Calculated properties

Crystal; Symmetry; System; experiment; Functional; Remark; Result
ThSn2O4; I4/mmm; -; -; r2SCAN+rVV10; -; E_f -2.6 eV per atom
RbBa4O4 (rubidium barium oxide); I4/mmm, no. 139; -; -; r²SCAN; -; bulk elastic modulus 13 GPa
RbLuO2; P63/mmc; -; -; r²SCAN; -; bulk elastic modulus 94 GPa
InSi18As6; P-31m, no. 162; -; -; r²SCAN; -; bulk elastic modulus 37 GPa
WRe2Pt2C2 (tungsten rhenium platinum carbide); P63/mmc, no. 194; -; -; r²SCAN; -; volume 12 Å³ per atom
CdZn2BeTe4 (cadmium zinc beryllium telluride); I-4, no. 82; -; -; G₀W₀@r2SCAN (with r2SCAN's spin-orbit coupling added); -; "calculated G0W0+SOC direct band gap 2.51 eV; calculated offset of the smallest direct gap above the band gap in G0W0 with SOC 0.00 eV"
Ba6Sr21O26; Fm-3m; -; -; r²SCAN; -; "density 5.25 g/cm3; ΔE vs. competing phases 44 meV per atom; cohesive energy (E_coh) 5.17 eV per atom; N(EF) 0.11 per eV per atom"
Ni4Pt4Cu6Sb5 (nickel platinum copper antimonide); I-4, no. 82; -; -; r²SCAN; -; "density 11.65 g/cm3; ΔE vs. competing phases 164 meV per atom; cohesive energy (E_coh) 4.17 eV per atom; N(EF) 0.32 per eV per atom"
BiScO4; Cmmm; (010) surface; -; r²SCAN; -; H adsorption energy at an anion site -1.47 eV
ZrMnNi4; F-43m; (111) surface; -; r²SCAN; on the Mn side of (111), next to Mn, Ni and Zr; "activation barrier Ea for dissociative adsorption of N2(g) calculated with the r2SCAN functional 0.54 eV; N2 dissociation barrier relative to the adsorbed molecule at the r2SCAN level 1.65 eV; r2SCAN saddle-point energy for N2 dissociation 0.54 eV; r2SCAN dissociative adsorption energy of N2 (adjacent fragments) -1.55 eV"
ZnSnN2 (zinc tin nitride); P31m, no. 157; -; -; r2SCAN+rVV10; -; volume 13 Å³ per atom
Ca2Re2O7; Cmc21; double counting: following, kelvin: 600; -; r2SCAN+DMFT at 600 K; -; magnetic-ion contribution to the states at the poorer edge of the DMFT gap (0 if there is no gap or a wide band sets it) 0.00 %
spinel MgGa2O4; Fd-3m; -; density = 5.298 g/cm³ (spinel, X-ray density); HSE; -; "calculated Eg (direct) 5.15 eV; density 5.22 g/cm3; ΔE vs. competing phases 17 meV per atom"
Bi4InTe7 (bismuth indium telluride); P-3m1, no. 164; -; -; r2SCAN+rVV10; -; bulk elastic modulus 32 GPa
Ba2PF; R-3m, no. 166; -; -; r2SCAN+rVV10; -; "modulus of elasticity in shear 18 GPa; Young modulus 47 GPa"
GdZr6TaO16 (gadolinium zirconium tantalum oxide); I-4m2, no. 119; -; -; r²SCAN; the magnetic order is undecided; "maximum on-site magnetic moment 6.86 μB; saturation magnetisation μ_0M_s 0.30 T; energy gain of the FM state over the most stable alternative spin configuration -1 meV per magnetic atom"
Mn4Co5Ga intermetallic; P4/mmm, no. 123; -; -; r²SCAN; -; volume 12 Å³ per atom
Ta4Rh3 intermetallic; P6/mmm, no. 191; (11-21)-oriented surface; -; RPA, on RPBE's structures; -; RPA adsorption energy of H -0.92 eV
Ba7Sr6Hg(O2)14; P1; (02-1) surface; -; r²SCAN; -; surface energy σ 0.4 J/m2
Y4Ga2N (yttrium gallium nitride); I4/mmm, no. 139; -; -; r²SCAN; -; "modulus of elasticity in shear 42 GPa; Young modulus 107 GPa"
Bi2CoIrSe2 (bismuth cobalt iridium selenide); P21, no. 4; (102)-oriented surface; -; r²SCAN; on (102), next to Ir; r2SCAN dissociative adsorption energy of H2 (adjacent fragments) -0.67 eV
AgInZrS4; P4122; -; -; r2SCAN+rVV10; -; volume 22 Å³ per atom
NaSnP; P21/c; -; -; r2SCAN+rVV10; -; net spin moment 0.0 μ_B/atom
SrBiNiTaO6; Pc, no. 7; -; -; HSE; -; calculated E_gap 4.3 eV